Computed values

[r2SCAN+rVV10] a-HfO2 with a surface OH coverage of 6.7 per nm², reaction O-H* + SiH3Cl → O-SiH3* + HCl, in-plane cell area 1.19 nm² (remark: this method missed its lab check on barriers; a lower path may exist; one patch of a glass that a learned potential made; other bonds change too): activation barrier relative to the adsorbed state = 0.93 eV, apparent barrier (transition state vs. separated reactants) = 0.25 eV
[optB88-vdW//r2SCAN+rVV10] clean TiN(100), reaction [C5HF6O2]* + Mo(CO)6 → [C5HF6O2]Mo(CO)5* + CO at a full inhibitor layer of hexafluoroacetylacetone (enol) (bound by Hhfac → C5HO2F6* + ½ H2; 2.8 per nm²), in-plane cell area 1.78 nm² (remark: not checked against measurements; from a constrained structure, not a true saddle; its electronic state is in doubt): activation barrier relative to the adsorbed state = 5.04 eV
[ωB97M-V//r2SCAN+rVV10] (101)-oriented α-cristobalite SiO2 with single ≡Si–OH groups at a surface concentration of 4.9 nm⁻², reaction Mo(PhEt)2 → Mo(PhEt)* + PhEt (Mo(PhEt)2 = bis(ethylbenzene)molybdenum), in-plane cell area 1.63 nm² (remark: r2SCAN+rVV10 missed its lab check on barriers; a lower path may exist; the products lie above the transition state): activation barrier relative to the adsorbed state = 2.65 eV, apparent barrier (transition state vs. separated reactants) = 1.54 eV